the aqueous cleavage of the Si-O bond of Si(OH)2-O in the ring Si(OH)2O(Si(OH)2O) (a cluster model of strained SiO2) by HF with H3O⁺ (extra explicit H2O: 3, etchant: 1 mol/L, preassociated, mechanism: associative) was studied in ωB97M-V/SMD//B3LYP-D4 (remark: this method missed its lab check), where its G(reactant complex) − G(separated reactants) at 25 °C equals 24.9 kJ mol⁻¹, its free energy of TS1 with respect to the isolated reactants at 25 °C (Si–F formation with 2 H transfers) equals 30.5 kJ mol⁻¹, its G_rel of the 1st intermediate (adduct, T = 25 °C, referenced to separated reactants) equals -10.2 kJ mol⁻¹, its G_rel of intermediate 2 (adduct, 25 °C, reference: reactants at infinite separation) equals -5.5 kJ mol⁻¹ and its ΔG(separated reactants → product complex) at 25 °C equals -88.0 kJ mol⁻¹.
Within r2SCAN+rVV10, wurtzite GaN with Yb on 16.7% of the cation sites (stress-free, one quasi-random Ga40Yb8N48 cell) (remark: not checked against measurements) is found to have a square of the thickness-mode electromechanical coupling factor kt of 5.3 %.